DFT results

With DFT (r2SCAN), we obtain for Au(i) migration in tetragonal Si2W (I4/mmm, tetragonal) a transition-state gold magnetic moment of 0.0 μ_B, a saddle-point relaxation volume of 27.7 Å3, a shortest Au–Si separation in the transition-state geometry of 2.21 Å and a shortest Au–W separation in the transition-state geometry of 2.61 Å. With optB88-vdW//rev-vdW-DF2, we obtain for Rh(EtCp)(chd) adsorbed on Rh(111) (chd: 1,3-cyclohexadiene) (remark: the same calculation in rev-vdW-DF2 missed its lab check on binding energies) a harmonic Gibbs free energy of adsorption at 10 Pa and 200 °C of -0.20 eV, a harmonic Gibbs free energy of adsorption at 10 Pa and 300 °C of 0.08 eV and a harmonic Gibbs free energy of adsorption at 10 Pa and 400 °C of 0.36 eV. With r²SCAN-D4//PBE0-D3(BJ), we obtain for the gas-phase reaction InMe2(OiPr) → InMe2(OH) + propene (remark: not checked against measurements) a H_TS − H_reactants at 298 K, single step of 235.6 kJ mol⁻¹. Calculations on Hf0.5Zr0.5O2:Ge (25 cat%) in the monoclinic P21/c phase (stress-free, one quasi-random Hf12Zr12Ge8O64 cell) with DFT (LDA) (remark: the monoclinic phase is strongly distorted) yield a mean static relative permittivity at constant strain of 20.2, a minimum principal value of the static relative permittivity tensor at fixed strain of 15.9, an intermediate principal value of the clamped static dielectric tensor of 19.7 and a largest eigenvalue of the static dielectric tensor at fixed strain of 25.1. With BEEF-vdW on rescaled rev-vdW-DF2 geometries, we obtain for Ga in place of one Rh atom 0.8 Å below the Si-terminated MnP-type RhSi(011) surface (axes b < a < c) (remark: the same calculation in rev-vdW-DF2 missed its lab check on pure metals; reference state: a whole plane shifted sideways, so it may depend on the slab's size) a ΔE_seg (this site minus the equivalent site at 3.3 Å depth) of -0.54 eV. Calculations on the gas-phase dissociative electron attachment e⁻ + SiCl(OH)3 → SiCl(OH)2 + OH⁻ with CCSD(T)//ωB97X-D3(BJ) (remark: not checked against measurements) yield a 0 K thermochemical threshold energy of 4.04 eV. Calculations on the reaction [C2H6N]* + Ru(EtCp)2 → EtCp* + [C2H6N]Ru(EtCp) (Ru(EtCp)2 = bis(ethylcyclopentadienyl)ruthenium) at a full inhibitor layer of bis(dimethylamino)dimethylsilane (bound by SiMe2(NMe2)2 → SiC4H12N* + C2H6N*; 1.1 per nm²) on bare TiN(100) (1.78 nm² cell, gas at 10 Pa) with transition-state theory on optB88-vdW//r²SCAN+rVV10 (remark: not checked against measurements; from a constrained structure, not a true saddle; the final products' energy is unknown; with estimated vibrations) yield a log10 of the net turnover frequency in s⁻¹ at 150 °C, neglecting competing reactions of -38.4, a log10 of the net turnover frequency in s⁻¹ at 250 °C, neglecting competing reactions of -31.3 and a log10 of the net turnover frequency in s⁻¹ at 350 °C, neglecting competing reactions of -26.4. With HSE06-D3//r²SCAN+rVV10, we obtain for BuOH adsorbed on β-Si3N4(0001) with 6.0 F and 6.0 NH per nm² (coverage 0.67 per nm², intact) (remark: not checked against measurements) an adsorption energy E_ads (negative = exothermic) of -0.63 eV. Calculations on the reaction butanal → butanal* (bound by its C and its O) on amorphous Al2O3 with 7.2 OH per 100 Å² of surface (1.11 nm² cell) with rev-vdW-DF2//r²SCAN+rVV10 (remark: not checked against measurements; one patch of a glass that a learned potential made; the product is barely a minimum; the slab has a lower form) yield a reaction energy from the separated reactants to the adsorbed products of -0.50 eV. With DD-PBE0 on HSE06 geometries, we obtain for B on Si's site next to B on Si's site in alpha-quartz SiO2 (P3221) (charge -1, spin 1/2, about C1 symmetry, nucleus: O with 1 B at 1.43 Å and 1 Si at 1.59 Å, 2.39 Å from the atom with the most spin) a ¹⁷O isotropic hyperfine coupling constant of -8.53 MHz, an anisotropic ¹⁷O hyperfine coupling constant b (A∥ = a + 2b) of -7.98 MHz, an eQV_zz/h at the ¹⁷O nucleus of -6.70 MHz and a spin density integrated over the atom's Voronoi cell of 0.040 electrons. With r²SCAN+rVV10, we obtain for sphalerite-type AlN with Ca and Ti occupying 12.5% and 12.5% of the cation sublattice, respectively (stress-free, one quasi-random Al36Ca6Ti6N48 cell) (remark: not checked against measurements) a cell length a of 4.497 Å. Calculations on amorphous HfO2, initial OH coverage 6.7 nm⁻², adsorbed HF amount 6.7 nm⁻² (1.20 nm² cell) with r²SCAN+rVV10 (remark: a rebuilt layer, which a real surface needn't reach; from a provisional projection; one patch of a glass that a learned potential made) yield an initial-state average ICOHP of the back bonds to O left unbroken, for surface Hf that gains 1 added F neighbors of -4.57 eV and a mean ICOHP of remaining hafnium–oxygen back bonds after the modification at surface Hf attached to 1 added F of -4.49 eV. Calculations on the reaction Hf(NMe2)4 → C8H23HfN4* + H* (by C-H scission; Hf(NMe2)4 = tetrakis(dimethylamido)hafnium) at a full inhibitor layer of 3-hexyne (bound by hexyne → C6H9* + ½ H2; 3.4 per nm²), less one molecule per cell, on bare (0001) face of cobalt (1.47 nm² cell, gas at 10 Pa) with transition-state theory on r²SCAN+rVV10 (remark: not checked against measurements; with estimated vibrations) yield an activation energy of the reaction from the adsorbed state, from the local Arrhenius slope at 250 °C of 1.04 eV, a log10 A (s⁻¹), reaction from the adsorbed state, 250 °C of 9.9, a log k (base 10, k in s⁻¹) for the surface reaction from the adsorbed state at 250 °C of -0.1, a log10 of the rate constant of the reverse reaction in s⁻¹ at 250 °C of 6.0 and a log10 γ (γ = reaction probability per collision) at 250 °C of -11.7. With dielectric-dependent r²SCAN hybrid on r²SCAN geometries, we obtain for Fe_Ga at an (a+c)-type threading mixed dislocation in hexagonal GaN (P6_3mc, hexagonal) (Burgers vector 1/3⟨11-23⟩, line along [0001], glide plane (1-100), lowest core structure found, one defect per 10.4 Å of line) (remark: the same calculation in r2SCAN missed its lab check in Si; may not be converged with the cell's size) an E_b to the dislocation (q = 0, E_b > 0 attractive) of 0.45 eV. With DFT (PBEsol), we obtain for wurtzite-structure GaN with an overall cation-site Sc fraction of 16.7% and the dopants placed only in every other basal plane (stress-free, Ga40Sc8N48 cell) (remark: not checked against measurements) a κ_⊥ (static, perpendicular to c, fixed strain) of 10.82 and a κ_33 (static, fixed strain) of 12.11. With r²SCAN+rVV10, we obtain for a free-standing (010) film of 4 cation layers cut from polar orthorhombic (Pca21) ZrO2 (polar axis c, in-plane lattice relaxed, with areas as cut, bare) (remark: not checked against measurements) an avg. bond length of surface O (CN = 2) of 1.98 Å, an average net atomic charge (Bader) of surface oxygen with 2 cation neighbors of -1.22 e, an avg. bond length of surface O (CN = 4) of 2.24 Å and an average net atomic charge (Bader) of surface oxygen with 4 cation neighbors of -1.38 e.